Within TASK, an O vacancy with added 2 H near the interface of amorphous SiO2 on β-Ga2O3(-201) (1.0 Å into the β-Ga2O3 from interface 1) (remark: one site in one model; includes a wider rearrangement of the stack; its depth differs with its charge; the same calculation in HSE06 missed its lab check) is found to have a transition level above valence band of β-Ga2O3 (+2/0) of 2.56 eV.